{"compound": "scandium indium gallium nitride (ScInGaN₃)", "space_group": "P3m1, No. 156", "method": "DFT (PBEsol)", "E_form [eV/atom]": -0.67}
{"compound": "potassium sodium chromium fluoride (KNa₃Cr₂F₁₂)", "space_group": "P4̄m2, No. 115", "method": "DFT (r2SCAN)", "maximum local spin moment [μB]": 1.950}
{"compound": "AlAsO4", "space_group": "P3221", "method": "DFT (PBE)", "remark": "doubtful", "reciprocal of the direction-averaged inverse hole effective mass [m_e]": 3.892}
{"compound": "tantalum niobium carbide (Ta₄NbC₅)", "space_group": "R3̄m, No. 166", "system": "uniaxial ε_[0001] = -3%, ε⊥ = 0", "method": "TPSS", "mean density of states in a window of roughly ±0.2 eV centred on EF [states/eV per atom]": 0.343}
{"compound": "NbSnO4", "space_group": "Cmmm", "system": "at 6 GPa", "method": "DFT (PBEsol)", "mean density of states in a window of roughly ±0.2 eV centred on EF [states/eV per atom]": 0.262}
{"compound": "CdMg₃S₃Te", "space_group": "P3m1, No. 156", "method": "DFT (r2SCAN)", "reciprocal of the direction-averaged inverse hole effective mass [m_e]": 0.496}
{"compound": "RbLaMnO3", "space_group": "Imm2", "system": "at 2 GPa", "method": "DFT (PBEsol)", "cell parameter a [angstrom]": 3.713, "b-axis lattice constant [angstrom]": 3.863, "lattice parameter c [angstrom]": 12.35, "density [g/cm³]": 6.134, "nearest-neighbor distance averaged over all atoms [angstrom]": 2.094, "mean distance between the manganese site and the 4 closest atoms [angstrom]": 1.927}
{"compound": "BaBiO₂Cl", "space_group": "Cmcm, No. 63", "system": "+2% equibiaxial strain in (001), other strain components zero", "method": "DFT (LDA)", "remark": "without LO-TO splitting", "highest phonon wavenumber at q = 0 (without LO–TO splitting) [1/cm]": 555}
{"compound": "zinc hafnium tin nitride (Zn₂HfSnN₄)", "space_group": "Pc, No. 7", "system": "at p = 4 GPa", "method": "DFT (PBE)", "first-shell Sn bond distance (max.) [angstrom]": 2.078, "volumetric change [%]": -2.725}
{"compound": "Sr₂In₂AlPb intermetallic", "space_group": "P3m1, No. 156", "system": "+3.6% axial strain in the [11̄00] direction", "method": "PW91", "mean density of states in a window of roughly ±0.2 eV centred on EF [states/eV per atom]": 0.541}
{"compound": "zirconium tungsten oxide (ZrWO₅)", "space_group": "I4mm, No. 107", "method": "DFT (PBE)", "cell volume per atom [Å3/atom]": 19.9}
{"compound": "yttrium zinc zirconium oxide (Y₂ZnZrO₆)", "space_group": "P2₁/c, No. 14", "method": "MACE-MPA-0+D3(BJ) (machine-learned potential)", "cell volume per atom [Å3/atom]": 12.5}
{"compound": "TiW₂AlCo₈ intermetallic", "space_group": "P3m1, No. 156", "method": "EAM (force field)", "C44 [GPa]": 46.20}
{"compound": "scandium yttrium aluminum oxide (Sc₂YAlO₆)", "space_group": "R3, No. 146", "method": "DFT (PBE)", "computed energy band gap [eV]": 4.36}
{"compound": "Ba2SrHfTi2O9", "space_group": "Cmmm", "system": "-1% biaxial strain in the (001) plane", "method": "DFT (r2SCAN)", "cell parameter a [angstrom]": 5.640, "b-axis lattice constant [angstrom]": 16.89, "lattice parameter c [angstrom]": 4.069, "density [g/cm³]": 6.688, "nearest-neighbor distance averaged over all atoms [angstrom]": 2.137, "d_min(Sr–first shell) [angstrom]": 2.797}
{"compound": "Al₂B₄N₅As", "space_group": "P3m1, No. 156", "system": "at p = 3 GPa", "method": "PBE+D3(BJ)", "mean density of states in a window of roughly ±0.4 eV centred on EF [states/eV per atom]": 0.161}